* TaMoC2 in P-3m1, #164: GGA-PBE elastic Debye temperature 610.6 K
* LiBr in P6_3/mmc, #194: PET-OMAD-S+D3(BJ) (machine-learned potential) elastic Debye temperature 288.1 K; vs experiment: LiBr (NaCl structure, Fm-3m): Debye temperature 249 K (298 K, from elastic constants, from room-temperature elastic constants)
* ordered Ge0.3Si0.7 in Imm2, #44: Tersoff (force field) elastic Debye temperature 488.5 K
* Mg3ZnO4 in Pm-3m: rigid-ion Morse (force field) elastic Debye temperature 754.0 K
* Mg2GeSiO6 in R3, #146: GGA-PBEsol elastic Debye temperature 793.8 K
* CsRbMgSe2 in P-4m2: LDA elastic Debye temperature 171.1 K
* rocksalt GeS: optB88-vdW elastic Debye temperature 401.0 K
* MgZnSi2O6 in R3, #146: GGA-PBEsol elastic Debye temperature 758.0 K
* Pb4SeSTe2 in P2/m, #10: GGA-PBEsol elastic Debye temperature 198.4 K
* CaAl2ZrO6 in P4/mmm, #123: SCAN elastic Debye temperature 873.2 K
* alpha-Ti in P63/mmc: GFN1-xTB (tight binding) elastic Debye temperature 454.8 K; vs experiment: Debye temperature 430 K (approximate)
* wurtzite GaAs in P6_3mc, #186: r²SCAN elastic Debye temperature 347.9 K; vs experiment: GaAs (F-43m): Debye temperature 350 K
* ScGa2AlS6 in R3, #146: GGA-PBEsol elastic Debye temperature 364.9 K
* rutile TiO2 in P42/mnm: GGA-PBE elastic Debye temperature 772.9 K; vs experiment: Debye temperature 760 K (rutile)
* hcp Cu in P6_3/mmc, #194: r²SCAN elastic Debye temperature 358.2 K; vs experiment: Cu (fcc, Fm-3m): Debye temperature 342 K (0 K, calorimetric)
* In6P2AsSb3 in Pmm2, #25: GGA-PBEsol elastic Debye temperature 222.7 K
* Al6P3AsSb2 in Pm: SevenNet-0 (machine-learned potential) elastic Debye temperature 334.0 K
* Y2PtZn in P4/mmm, #123: GGA-PBEsol elastic Debye temperature 257.1 K
* PbGe9 in Imm2, #44: GFN1-xTB (tight binding) elastic Debye temperature 257.8 K
* CaPbNb2O6 in P4/mmm, #123: MACE-MPA-0 (machine-learned potential) elastic Debye temperature 393.1 K
* ScGa2AlN4 in P-42m, #111: GGA-PBE elastic Debye temperature 585.3 K
* Be3CoO4 in I-42m, #121: r2SCAN+rVV10 elastic Debye temperature 868.5 K
* CsCl-type LuHg in Pm-3m: GGA-PBE elastic Debye temperature 172.3 K
* Pb2CGe in P3m1, #156: GGA-PBEsol elastic Debye temperature 167.6 K